DFT results

When the reaction SiH3CH3(a) → SiH2CH3(a) + H(a) on δ-Ni2Si(100), Ni termination, b < a < c axis convention is calculated with RPBE//rev-vdW-DF2 (remark: it probably has a faster way to split), the activation barrier from the adsorbed reactant is 0.17 eV and the energy of the transition state relative to the gas-phase reactant is -0.87 eV.

When the reaction O-H* + Ru(tmm)(CO)3 → O-Ru(CO)3(tmm·H)* (Ru(tmm)(CO)3 = tricarbonyl(trimethylenemethane)ruthenium) at a full inhibitor layer of butanethiol (bound by BuSH + OH* → C4H9S* + H2O; 3.3 per nm²) on amorphous HfO2 with 6.7 OH per nm² (1.19 nm² cell, gas at 10 Pa) is calculated with transition-state theory on r2SCAN+rVV10 (remark: not checked against measurements; from a constrained structure, not a true saddle; one patch of a glass that a learned potential made; the true top may be higher; with estimated vibrations), the log10 of the prefactor of the reaction from the adsorbed state in s⁻¹ (250 °C) is 11.9 and the log10 of the rate constant of the reaction from the adsorbed state in s⁻¹ (250 °C) is -11.8.